DFT results

DFT-PBE predicts that the (010) cobalt ditelluride surface [No. 58] (18.6 Å film) (remark: doubtful: it includes the strain energy of another functional's geometry) has a surface energy of 0.21 J/m2.
RPBE predicts that the (100) HfTiGe2Si2 surface [No. 5] (8.8 Å film) (remark: doubtful: it includes the strain energy of another functional's geometry) has a surface energy of 1.37 J/m2.
DFT-PBE gives a (001) slab of zirconium titanium carbide (Zr2TiC3) [No. 71] (4.9 Å film) a surface energy of 3.24 J/m2.
DFT (r2SCAN) predicts that the (11-20) surface of InAl2P3 [P3m1] (4.0 Å film) has a surface energy of 0.71 J/m2.
DFT (LDA) gives the (110) chalcopyrite magnesium silicon nitride surface (9.8 Å film) (remark: doubtful: it includes the strain energy of another functional's geometry) a surface energy of 2.45 J/m2.
SevenNet-0 (machine-learned potential) predicts that the (010) Sc2TiSiO7 surface [No. 8] (13.0 Å film) has a surface energy of 1.19 J/m2.
DFT-PBE gives a (10-11) slab of PtNi2 intermetallic [No. 164] (6.4 Å film) (remark: doubtful: it includes the strain energy of another functional's geometry) a surface energy of 2.39 J/m2.
DFT (LDA) gives the (111) fluorite-type cobalt disilicide surface [No. 225] (12.4 Å film) (remark: doubtful: it includes the strain energy of another functional's geometry) a surface energy of 1.73 J/m2.
MACE-MPA-0 (machine-learned potential) gives a (010) slab of cobalt copper silicide (CoCuSi2) [No. 26] (16.9 Å film) a surface energy of 1.43 J/m2.
MACE-MPA-0 (machine-learned potential) gives the (001) B20 manganese silicide surface [No. 198] (8.9 Å film) a surface energy of 1.97 J/m2.
PET-OMat-S (machine-learned potential) gives the (100) nickel monosilicide surface [No. 59] (7.4 Å film) a surface energy of 1.62 J/m2.
PET-OMat-S (machine-learned potential) gives the (010) surface of NiSb2 [Pnnm] (12.5 Å film) a surface energy of 0.72 J/m2.
DFT-PBEsol predicts that the (100) hafnium germanate surface [No. 119] (7.7 Å film) has a surface energy of 0.97 J/m2.
DFT-PBEsol gives the (001) surface of NiS [Fm-3m] (4.7 Å film) a surface energy of 0.39 J/m2.
DFT (r2SCAN) predicts that the (11-20) ordered CaCl1.5Br0.5 surface [No. 187] (11.8 Å film) has a surface energy of 0.14 J/m2.
PET-OMAD-S (machine-learned potential) gives the (001) B1 tantalum(IV) carbide surface (4.4 Å film) a surface energy of 1.79 J/m2. Experimentally, TaC (phase not stated) has a mean surface energy of 1.29 J/m² (1373 K).